First-principles data

zinc-blende GeSi, Co replacing Si, ordered model, charge 0, 1 unpaired electron, N$_{d}$ = 1·10²⁰ cm⁻³, T = 300 K, relaxation-time approx. by HSE06 (partly with r2SCAN force constants) + T-matrix and Boltzmann transport (remark: the same calculation in r2SCAN missed its lab check; leaves out scattering by the defect's spin or reorientation; rough, as its electronic state depends on the k-points; the real, disordered material conducts heat much less well) → cut-off frequency below which phonon modes account for 50% of the lattice heat conduction 1.5 THz, phonon MFP at 50% thermal conductivity accumulation 150 nm
c-BAs, Cl interstitial, BTE-RTA, T = 300 K, q = +1, n$_{def}$ = 1e20 cm⁻³, carrier-phonon scattering not included by HSE06 (partly with r2SCAN force constants) + T-matrix and Boltzmann transport (remark: the same calculation in r2SCAN missed its lab check on dopants that give free carriers; from a small supercell, whose images affect the defect strongly; rough, as an atom is too loosely held to be harmonic) → cut-off frequency below which phonon modes account for 50% of the lattice heat conduction 3.1 THz, phonon MFP at 50% thermal conductivity accumulation 320 nm
ZnInGaO$_{4}$ (R3m, No. 160), oxygen monovacancy (V_O), 1×10^20 uncharged defects per cm³ at O positions with 3 Ga and 1 Zn in the first shell, ordered lattice at 300 K, within the RTA by HSE06 (partly with r2SCAN force constants) + T-matrix and Boltzmann transport (remark: the same calculation in r2SCAN missed its lab check; the real, disordered material conducts heat much less well; a lower structure may have been missed; this charge state may not be the stable one) → cut-off frequency below which phonon modes account for 50% of the lattice heat conduction 1.7 THz, phonon MFP at 50% thermal conductivity accumulation 200 nm
AlSb (F-43m), interstitial Si, charge +2, no free-carrier scattering, 1e20 defects/cm³, 300 K, relaxation-time approximation by r2SCAN + T-matrix and Boltzmann transport (remark: this method missed its lab check on dopants that give free carriers; the defect's scattering is probably a little low) → cut-off frequency below which phonon modes account for 50% of the lattice heat conduction 1.1 THz, phonon MFP at 50% thermal conductivity accumulation 720 nm
zinc-blende ZnSe (F$\bar{4}$3m, No. 216), Ge replacing Zn, BTE-RTA, T = 300 K, q = +2, n$_{def}$ = 1e20 cm⁻³, carrier-phonon scattering not included by PBEsol (partly with r2SCAN force constants) + T-matrix and Boltzmann transport (remark: the same calculation in r2SCAN missed its lab check on dopants that give free carriers; the defect's scattering is probably a little low; the change in the bonds probably reaches beyond the atoms calculated) → cut-off frequency below which phonon modes account for 50% of the lattice heat conduction 1.1 THz, phonon MFP at 50% thermal conductivity accumulation 210 nm
4H-SiC, Re replacing Si, 4H phase, Si h site, +1 charge state with 2 unpaired electrons, 1×10²⁰ defects per cm³, without scattering by free carriers, at 300 K in the relaxation time approximation by PBEsol (partly with r2SCAN force constants) + T-matrix and Boltzmann transport (remark: the same calculation in r2SCAN missed its lab check on dopants that give free carriers; the defect's scattering is probably a little low; leaves out scattering by the defect's spin or reorientation; from a small supercell, whose images affect the defect strongly) → cut-off frequency below which phonon modes account for 50% of the lattice heat conduction 5.7 THz, phonon MFP at 50% thermal conductivity accumulation 99 nm